Calculated properties

AlCsF₆Pd (space group #62) / r2SCAN / m_e* (DOS): 31 m0 / conduction band effective density of states N_c at room temperature: 4.4e+21 per cm³ / separation between the lowest conduction band and the next one of the same spin: 0.00 eV / m_h: 7.5 m0 / m_h* (DOS): 14 m0 / effective density of states in the valence band at room temperature: 1.3e+21 per cm³
KSbZn (space group #194) / r2SCAN + SOC / r2SCAN E_g w/ SOC: 0.92 eV
As₂CuK₂Rb₃ (space group #166) / r2SCAN+rVV10 / average Bader charge of Rb: 0.70 e / average Bader charge of K: 0.72 e / average Bader charge of Cu: -0.24 e / average Bader charge of As: -1.64 e
Cu₆Ga₆Hf (space group #71) / r2SCAN / closest Cu–Cu contact distance: 2.48 Å / minimum Cu–Ga interatomic distance: 2.48 Å / closest Ga–Ga contact distance: 2.55 Å / minimum Hf–Ga interatomic distance: 2.86 Å
Ca6Sb3O2 (space group I4/mmm) / r2SCAN+rVV10 / atomic volume: 24.9 Å³/atom
FeIrMn₂ (space group #119), Mössbauer hyperfine parameters of 193Ir / r2SCAN / isomeric shift of iridium referred to Ir metal: 1.03 mm/s
HLiO₆V₂ (space group #15) / r2SCAN / electron effective mass at 2° from the c axis: 2.2 m0 / effective electron mass in the b direction: 5.0 m0 / effective mass of electrons at an angle of 2° to the normal of the (100) plane: 6.3 m0
TiRhSn (space group P-62m) / r2SCAN / average Bader volume of Ti: 11.0 Å^3 / average Bader volume of Rh: 20.4 Å^3 / average Bader volume of Sn: 19.6 Å^3